DFT results

compound, space group, case, method, remark, paramagnet's resistivity at 600 K by DMFT [μΩ cm], paramagnet's Seebeck coefficient at 600 K by DMFT [μV/K]
orthorhombic Mn3Pd5, "Cmmm, orthorhombic", "double counting: fixed, bands: pbesol, kelvin: 600", "PBEsol+DMFT at 600 K with a fixed double counting, paramagnetic, with an assumed rate for phonons", -, 86, 26.5
trigonal Fe3Al2Ge, "P-3m1, trigonal", "double counting: fixed, bands: r2scan, kelvin: 600", "r2SCAN+DMFT at 600 K with a fixed double counting, paramagnetic, with an assumed rate for phonons", with mostly assumed scattering, 39, -41